Calculated properties

Formula  Space group  Case  Functional  Remark  Result
otherwise H-terminated (110) face of diamond  -  reaction NH2* → NH* + H* (decomposition of an adsorbed fragment; the group's H moves to a surface C atom that is bonded to its site) at two bonded surface atoms (C-NH2 and bare C), slab area 1.07 nm² per cell  HSE06-D3(BJ)//r2SCAN+rVV10 with a CCSD(T) cluster correction  not checked against measurements  reaction energy -0.05 eV
bare Si(100) in the p(2×2) buckled-dimer reconstruction  -  I atom (bonded to Ti) of intact adsorbed TiI4, adsorbate coverage of 0.85 per nm²  PBEsol ΔSCF on r2SCAN+rVV10 geometries  not checked against measurements; at best metastable, as a reacted form is lower; a charge-transfer final state, so the main line may lie higher  core-level I 3d5/2 binding-energy shift (relative to I bonded to Ti in gaseous titanium tetraiodide) -1.94 eV
Al<sub>2</sub>O<sub>3</sub> (amorphous, clean surface)  -  etch step CF3I(g) → CF3 (on 1 O) + I (on 1 Al), with the surface's O-Al and O-Al formed, and O-Al parted (CF3I breaking its C-I bond), supercell cross-section 1.11 nm²  r2SCAN+rVV10  one patch of a glass that a learned potential made  zero-point correction to the activation barrier (from the adsorbed state) -0.01 eV; zero-point correction to the transition-state energy (relative to the separated reactants) 0.00 eV; zero-point correction to the adsorption energy before reaction 0.01 eV; zero-point correction to the reaction energy (from the separated reactants to the product) 0.03 eV
low quartz (silicon(IV) oxide)  -  defect pair of oxygen-site sulfur and silicon-site magnesium (S<sub>O</sub>–Mg<sub>Si</sub>), charge -1, spin 1/2, about C1 symmetry, nucleus: Si with 3 O at 1.61 Å and 1 S at 2.08 Å, 2.08 Å from the atom with the most spin  r2SCAN on HSE06 geometries  -  net spin on the atom (in its Voronoi cell) 0.016 electrons
Pb-alloyed SrTiO<sub>3</sub> perovskite with 1 Pb on the Sr sublattice per 8 formula units  -  stress-free, space group R3  r2SCAN+rVV10  not checked against measurements  effective coordination number of Pb 11.3; largest displacement of Pb from its ideal site 0.15 Å; mean bond length of Ti 1.947 Å; shortest bond of Ti 1.897 Å; effective coordination number of Ti 5.8; largest displacement of Ti from its ideal site 0.10 Å
the reaction Ru(cod)(CO)3* → Ru(cyclo[CCH2CH2CHCHCH2CH2CH])(CO)3* + H* on Ru(0001) precovered with 1.3 cod per nm²  -  1.59 nm² cell, cod: 1,5-cyclooctadiene  r2SCAN+rVV10//rev-vdW-DF2  the same calculation in rev-vdW-DF2 missed its lab check on clean surfaces' barriers; only an estimate, as no saddle converged  energy of the transition state relative to the gas-phase reactant -4.15 eV; energy of the transition state less that on the clean surface, both relative to the gas 0.28 eV
bare Cu(111)  -  N atom (bonded to 2 C and Ti; N-C 1.45 Å, N-Ti 1.94 Å) of intact adsorbed Ti(NMe2)4, coverage 0.67 per nm²  r2SCAN on r2SCAN+rVV10 geometries  -  Bader charge of N (ground state) -1.23 e
La-doped polar orthorhombic HfO<sub>2</sub> (Pca2₁) with La on 6.25% of cation sites and charge-compensating vacancies on 1.56% of O sites  -  (111) film with ε<sub>xx</sub> = ε<sub>yy</sub> = +1% in the film plane, one Hf<sub>30</sub>La<sub>2</sub>O<sub>63</sub> SQS supercell, homogeneous reversal, former spacer layers carrying the polarization afterwards and former polar layers acting as spacers  DFT-PBEsol  not checked against measurements  energy of the reversed state relative to the start, with the dopants left in place 22.2 meV per formula unit; spontaneous polarization (half the charge switched along c) 42.5 μC/cm²
clean β-Ga<sub>2</sub>O<sub>3</sub> (010) surface  -  ordered monolayer of the phosphonic acid C8H19O3P (R-PO(OH)2 → RPO3H* + H*, R = octyl, H* on a surface anion), 1.46 molecules/nm², 1 per cell  BEEF-vdW on rev-vdW-DF2 geometries  not checked against measurements; the uncoated surface has a lower, rebuilt form; protons moved, so the layer isn't quite the equation's product  reaction energy per molecule (from the uncoated surface and the gas, negative if favourable) -4.31 eV
4H-carborundum  -  defect pair of silicon-site vanadium and carbon-site fluorine, 4H polytype, charge -1, spin 3/2, on the hexagonal site of Si and the quasi-cubic site of C, about Cs symmetry, nucleus: C with 3 Si at 1.84 to 1.85 Å and 1 V at 2.13 Å, 2.13 Å from the atom with the most spin, mean of 2 alike  DFT-HSE06  -  isotropic ¹³C hyperfine coupling a -9.48 MHz; axial ¹³C hyperfine coupling b (A∥ = a + 2b) -0.33 MHz; net spin on the atom (in its Voronoi cell) 0.001 electrons; net s spin on the atom (in its PAW sphere) -0.005 electrons; net p spin on the atom (in its PAW sphere) -0.021 electrons
Ni substituting for Ru at the Σ5 (210)[001] symmetric tilt grain boundary in CsCl-type RuAl  -  2.51 solute atoms per nm²  PBEsol + Landauer transport  the same calculation in r2SCAN missed its lab check on pure metals' clean boundaries; the solute hardly binds there; the solute's site lies off the boundary plane; may not be converged  specific resistance added to the clean boundary's 0.34 fΩ m²; specific resistance 2.04 fΩ m²; mean electron reflection probability 73.2 %; Landauer conductance per area 0.3596 ×10¹⁵ S/m²
a-In-Zn-O (cation ratio In:Zn = 1:3)  -  O atom (bonded to 1 In and 3 Zn; 3.37 Å from the defect) at an O vacancy (charge +2; the missing O was bonded to 4 Zn; nearest metals Zn at 2.2 Å, Zn at 2.4 Å, Zn at 2.5 Å, Zn at 2.8 Å and Zn at 3.5 Å)  DFT-r2SCAN  not checked against measurements; a learned potential made the glass; without the cell's charged background, about 0.2 eV higher per unit of positive charge; with the core hole its sign may differ  initial-state O 1s binding-energy shift (relative to its element's mean in the defect-free film) 0.18 eV; initial-state O 1s binding-energy shift (relative to the same atom without the defect) 0.31 eV
adsorbed Ni(CH<sub>2</sub>CHCH<sub>2</sub>)<sub>2</sub> on the Ni-terminated δ-phase Ni<sub>2</sub>Si(100) slab (lattice parameters b < a < c) with a preadsorbed Cl coverage of 5.7 nm⁻²  -  cell cross-section 1.05 nm^2  optB88-vdW//rev-vdW-DF2  the same calculation in rev-vdW-DF2 missed its lab check on clean surfaces  adsorption energy (negative if bound) -1.70 eV
oxidation of the Ge-Ge bond in the GeH(GeH<sub>3</sub>)<sub>2</sub>-GeH<sub>3</sub> cluster (a model for germanium) by H<sub>2</sub>O<sub>2</sub> in the presence of F⁻ in aqueous medium  -  extra explicit H2O: 3, etchant: 1 M and preassociated, oxidation: single-step  ωB97M-V/C-PCM//B3LYP-D4  this method missed its lab check  Gibbs energy of the reactant complex relative to the separated reactants (25 °C) 38.0 kJ/mol; Gibbs energy of the transition state relative to the separated reactants (2 Ge-O bonds form, Ge-Ge breaks, O-O breaks and H transfer, 25 °C) 158.8 kJ/mol; Gibbs energy of the product complex relative to the separated reactants (25 °C) -295.7 kJ/mol
a-In-Zn-O (cation ratio In:Zn = 1:1)  -  O atom (neighbours In at 2.14 Å (which has 5 O), In at 2.15 Å (4 O), In at 2.16 Å (4 O); 1.53 Å from the defect) at an O vacancy (charge +2; the missing O was bonded to 4 In; nearest metals In at 1.7 Å, In at 2.5 Å, In at 2.7 Å, In at 2.7 Å and Zn at 3.5 Å)  r2SCAN ΔSCF  not checked against measurements; a learned potential made the glass; the structure isn't a minimum in HSE06; without the cell's charged background, about 0.2 eV higher per unit of positive charge  core-level O 1s binding-energy shift (relative to its element's mean in the defect-free film) 0.53 eV
unsupported 6-cation-layer (100) slab cleaved from ferroelectric o-ZrO<sub>2</sub> (Pca21)  -  polar c axis, 2 O replaced with F (2 F per O) on each face of a 26 Å² surface cell  r2SCAN+rVV10  not checked against measurements; the bare film is only metastable  energy change from the bare film (per O replaced by 2 F, taking up HF and giving off H2O, negative if favorable) -2.301 eV; change in ionisation energy from the bare film (from the bulk band edge, mean of both faces) 1.59 eV
non-crystalline In–Ga–Zn oxide with [In]:[Ga]:[Zn] = 2:1:1  -  O atom (of those within 4 Å) whose 1s level changes most at an O vacancy (charge 0)  r2SCAN with a full core hole  such values missed their lab check; a learned potential made the glass; some sites may ionize in a larger cell; some sites include a lasting rearrangement of the glass  shift of the onset of the O K-edge absorption (relative to the same atom without the defect, mean over the 3 sites where it's bonded to 3 In and 1 Zn) -0.04 eV; shift of the onset of the O K-edge absorption (relative to the same atom without the defect, mean over the 3 sites where it's bonded to 4 In) -0.16 eV; shift of the onset of the O K-edge absorption (relative to the same atom without the defect, mean over the 3 sites where it's bonded to 1 In, 1 Ga and 2 Zn) -0.21 eV; shift of the centroid of the O K-edge absorption (relative to the same atom without the defect, mean over 33 sites) -0.03 eV; shift of the centroid of the O K-edge absorption (relative to the same atom without the defect, lowest of 33 sites) -0.53 eV; shift of the centroid of the O K-edge absorption (relative to the same atom without the defect, highest of 33 sites) 0.53 eV
ruthenium monosilicide (RuSi)  Pm-3m, No. 221  vacancy-mediated chromium diffusion, substituting for Si, as a complex with a vacant Si site  optB86b-vdW on r2SCAN geometries  not checked against measurements; activation energies built on it missed their lab check  migration barrier (in all three dimensions) 3.65 eV; top of the highest hop in which the guest moves (above the lowest guest-vacancy pair) 3.65 eV
clean bixbyite In<sub>2</sub>O<sub>3</sub>(111) surface  -  Cl atom (bonded to 2 In of the surface) of reacted SiH2Cl2 (split into ClH2Si (on O) and Cl (on In)), adsorbate coverage of 0.56 per nm²  r2SCAN ΔSCF on r2SCAN+rVV10 geometries  not checked against measurements; other products may be lower  core-level Cl 2p3/2 binding-energy shift (relative to Cl bonded to Si in gaseous SiH2Cl2) -3.08 eV; initial-state part of the Cl 2p3/2 shift (relative to Cl bonded to Si in gaseous SiH2Cl2) -1.06 eV; final-state (screening) part of the Cl 2p3/2 shift (relative to Cl bonded to Si in gaseous SiH2Cl2) -2.02 eV
decomposition of surface-bound CHCHCHCCHCH to surface-bound CHCHCCHCHC and hydrogen adatom on Rh(100)  -  -  rev-vdW-DF2  -  C-H distance in the transition state (breaking bond) 1.48 Å; magnitude of the transition state's imaginary frequency (rigid slab) 694 cm-1; net Bader charge on the adsorbate in the transition state -0.70 e; zero-point correction to the forward barrier -0.19 eV
Si-terminated bare CoSi<sub>2</sub>(111) surface (outermost trilayer Si-Co-Si)  -  Cl atom (in Cl5W; bonded to W, and to Si of the surface; one of 2 alike) of reacted WCl6 (split into Cl5W (on Co and Si) and Cl (on Si)), adsorbate coverage of 0.91 per nm²  r2SCAN on r2SCAN+rVV10 geometries  other products may be lower  Bader charge of Cl (ground state) -0.67 e; Bader charge of Cl (with the core hole, counting its charge) -0.09 e; adsorbate's gain of Bader electrons with the core hole (which overstates the charge transfer) 0.65
titanium disilicide (TiSi<sub>2</sub>)  Cmcm, No. 63  vacancy-mediated antimony diffusion, on the Si site, paired with a V_Si, axes a < c < b, rich limits from the pure elements or spontaneous vacancy formation, competing phases ignored  DFT-r2SCAN  this method missed its lab check; diffusion in real samples may be far faster  activation energy of diffusion with equilibrium vacancies (Ti-rich) 0.50 eV; activation energy of diffusion with equilibrium vacancies (Si-rich) 1.21 eV
AbbA BcA-stacked PtSSe/GaS heterobilayer with PtSSe on top (S-Pt-Se from the bottom)  -  atomic planes listed from the bottom, A/B/C for anions, layers strained to share one in-plane unit cell  DFT (LDA)  not checked against measurements  interlayer spacing between the facing atomic planes 2.763 Å; electrostatic potential step (vacuum above minus below) 369.6 mV; interlayer shear mode of rigid layers 21.4 cm-1; interlayer breathing mode of rigid layers 30.3 cm-1
aluminium nitride (AlN)  -  nitrogen-on-aluminum antisite defect (N<sub>Al</sub>), charge +1, Cs symmetry, atom: the defect's N, with 3 N as neighbours  HSE06 at r2SCAN's lattice  -  single-atom (Einstein) wavenumber (stiffest axis, with all other atoms held) 808 cm-1